Relaxed structures from a DFT study of the reaction Ni(iPr-dad)2* → Ni(CH3CH(CH3)NCHCHNC(CH3)CH3)(iPr-dad)* + H* on Ni/Si-terminated NiSi(111) precovered with 3.9 Cl per nm²

They can include metastable forms and reference structures, such as a clean host or a free molecule. Learned potentials proposed many of the starting structures, and made any amorphous part.

A slab (Cl6Ni56Si64), relaxed in rev-vdW-DF2 with the first 68 atoms held:
126
Lattice="12.7812 0 0 -2.3901 12.0786 0 0 0 30" pbc="T T F"
Si 12.391 1.375 6
Si 5.402 4.395 6
Si 11.195 7.415 6
Si 4.207 10.434 6
Ni 7.761 0.351 6.214
Ni 0.773 3.371 6.214
Ni 6.566 6.391 6.214
Ni -0.422 9.41 6.214
Si 2.795 2.331 6.349
Si 8.588 5.351 6.349
Si 1.6 8.37 6.349
Si 7.393 11.39 6.349
Si 8.068 2.721 6.425
Si 1.08 5.741 6.425
Si 6.873 8.76 6.425
Si -0.115 11.78 6.425
Ni 10.09 1.681 6.56
Ni 3.102 4.701 6.56
Ni 8.895 7.721 6.56
Ni 1.907 10.74 6.56
Si 5.46 0.657 6.774
Si 11.253 3.677 6.774
Si 4.265 6.697 6.774
Si 10.058 9.716 6.774
Ni 4.741 2.824 7.511
Ni 10.534 5.844 7.511
Ni 3.546 8.863 7.511
Ni 9.339 11.883 7.511
Ni 1.213 1.257 7.78
Ni 7.007 4.277 7.78
Ni 0.018 7.296 7.78
Ni 5.811 10.316 7.78
Si 7.483 0.404 8.517
Si 0.494 3.424 8.517
Si 6.288 6.443 8.517
Si -0.701 9.463 8.517
Ni 8.646 2.4 8.731
Ni 1.658 5.42 8.731
Ni 7.451 8.439 8.731
Ni 0.463 11.459 8.731
Si 10.668 1.36 8.866
Si 3.16 1.75 8.942
Si 3.68 4.379 8.866
Si 8.953 4.77 8.942
Si 9.473 7.399 8.866
Si 1.965 7.789 8.942
Si 2.485 10.419 8.866
Si 7.758 10.809 8.942
Ni 5.182 0.71 9.077
Ni 10.975 3.73 9.077
Ni 3.987 6.749 9.077
Ni 9.78 9.769 9.077
Si 6.345 2.706 9.291
Si -0.643 5.725 9.291
Si 5.15 8.745 9.291
Si -1.838 11.765 9.291
Ni -0.167 1.853 10.028
Ni 5.627 4.873 10.028
Ni -1.362 7.892 10.028
Ni 4.432 10.912 10.028
Ni 9.087 0.286 10.296
Ni 2.099 3.305 10.296
Ni 7.892 6.325 10.296
Ni 0.903 9.345 10.296
Si 8.368 2.453 11.033
Si 1.38 5.472 11.033
Si 7.173 8.492 11.033
Si 0.185 11.512 11.033
Ni 9.529 4.468 11.238
Ni 2.537 7.464 11.204
Ni 3.727 1.453 11.257
Ni 8.318 10.507 11.261
Si 5.752 0.366 11.418
Si 11.026 0.796 11.441
Si 11.552 3.399 11.426
Si 4.04 3.821 11.435
Si 4.567 6.419 11.422
Si 10.334 9.425 11.423
Ni -0.926 5.746 11.541
Si 9.837 6.83 11.452
Ni 4.855 8.761 11.541
Si 2.838 9.83 11.505
Ni -2.145 11.777 11.526
Ni 6.059 2.73 11.566
Si 1.431 1.71 11.762
Si 7.245 4.729 11.757
Si 0.255 7.761 11.782
Si 6.023 10.772 11.774
Ni 7.699 0.905 12.592
Ni 0.636 3.945 12.723
Ni 6.445 6.928 12.733
Ni -0.553 9.969 12.668
Ni 9.964 2.344 12.834
Ni 2.975 5.38 12.836
Ni 8.759 8.374 12.858
Ni 1.749 11.409 12.857
Ni 11.547 0.411 13.636
Si 3.369 1.385 13.639
Ni 4.521 3.439 13.624
Si 9.194 4.37 13.629
Ni 10.363 6.457 13.638
Si 2.255 7.433 13.605
Si 7.982 10.421 13.65
Ni 3.392 9.537 13.727
Si 5.468 8.621 13.847
Si -1.557 11.618 13.82
Ni 1.061 1.728 13.938
Ni 6.862 4.599 13.919
Si -0.346 5.607 13.863
Si 6.456 2.358 13.953
Ni -0.092 7.789 13.971
Ni 5.666 10.815 13.96
Si 3.685 11.93 14
Si 11.805 2.716 14.133
Si 4.861 5.713 14.107
Si 10.634 8.756 14.126
Si 9.359 0.633 14.256
Si 2.353 3.659 14.275
Si 8.166 6.584 14.269
Si 1.187 9.628 14.259
Cl 11.47 3.357 16.118
Cl 4.566 6.36 16.096
Cl 10.425 9.42 16.129
Cl 8.948 0.912 16.286
Cl 2.117 3.932 16.321
Cl 7.975 6.844 16.32
